Calculated properties

Formula  Space group  Theory  Result
Ag2CuInF6  P21/c  DFT-r2SCAN  electrons per atom (filled shells, In 5p) 0.6; band centre from the Fermi level (filled shells, In 5p) -7.19 eV; electrons per atom (filled shells, F 2p) 5.6; band centre from the Fermi level (filled shells, F 2p) -6.31 eV
tetragonal SrMg2InGa  I4mm, #107  DFT-r2SCAN  field gradient Vzz (Ga) 1.00 ×10²¹ V/m²; field gradient's asymmetry (Ga) 0.00; quadrupole coupling size (Ga) 4.16 MHz; highest NQR line (Ga) 2.08 MHz
orthorhombic Y2Ni2Cu  Immm, #71  DFT-r2SCAN  reflectance (450 nm) 58 %; reflectance (550 nm) 54 %; reflectance (633 nm) 54 %; reflectance (650 nm) 53 %
Ti3Pd2Cu2As4  Pm  DFT-r2SCAN  electrons per atom (filled shells, As 4s) 1.6; band centre from the Fermi level (filled shells, As 4s) -12.17 eV; electrons per atom (filled shells, As 4p) 3.9; band centre from the Fermi level (filled shells, As 4p) -4.26 eV
Hf2BBi  P63/mmc  DFT-r2SCAN  colour CIELAB (L*) 81; colour CIELAB (a*) -1; colour CIELAB (b*) 8; colour CIELAB (C*) 8
monoclinic CaUMo4O16  P2/c, #13  DFT-r2SCAN  calculated band gap 2.4 eV
monoclinic Y2Zr4Ga3N3  C2/c, #15  DFT-r2SCAN  states at the Fermi level 0.36 per eV per atom
tetragonal Li2ZnSiTe4  I-4, #82  r2SCAN+rVV10  field gradient Vzz (Te) 46.9 ×10²¹ V/m²; field gradient's asymmetry (Te) 0.56
monoclinic K2LiBO3  C2, #5  DFT-r2SCAN  distance to the next valence band 0.02 eV
KAsOF4  P21/c  DFT-r2SCAN  mean electron mass 0.86 electron masses
monoclinic Ba2PdAu2  C2/m, #12  DFT-r2SCAN  width of hyperbolic range 0.00 eV; mean interband ε2 from 800 to 2500 nm 19
monoclinic Rb3Th2PuSe6  C2/m, #12  r2SCAN+rVV10  sizes of spin moments (with spin-orbit coupling, Th) 0.17 μB; sizes of spin moments (with spin-orbit coupling, Pu) 5.05 μB
monoclinic Hf5TiC5  C2/m, #12  DFT-r2SCAN  elastic constant (C44) 147 GPa; elastic constant (C55) 158 GPa; elastic constant (C66) 143 GPa; elastic constant (C15) 4.8 GPa; elastic constant (C25) -3.5 GPa; elastic constant (C35) -1.4 GPa
orthorhombic CaZr(PO4)2  Pnma, #62  DFT-r2SCAN  electrons per atom (filled shells, Zr 4d) 1.7; band centre from the valence band top (filled shells, Zr 4d) -3.88 eV; electrons per atom (filled shells, P 3p) 1.0; band centre from the valence band top (filled shells, P 3p) -4.96 eV; electrons per atom (filled shells, O 2p) 5.0; band centre from the valence band top (filled shells, O 2p) -2.66 eV
monoclinic Sc6Pt5Ga  P2/m, #10  DFT-r2SCAN  elastic constant (C46) 0.0 GPa
tetragonal YCoIrSi2  I-4m2, #119  DFT-r2SCAN  mean Bader basin volume (Y) 14.2 Å³; mean Bader basin volume (Co) 13.2 Å³; mean Bader basin volume (Ir) 23.2 Å³; mean Bader basin volume (Si) 13.4 Å³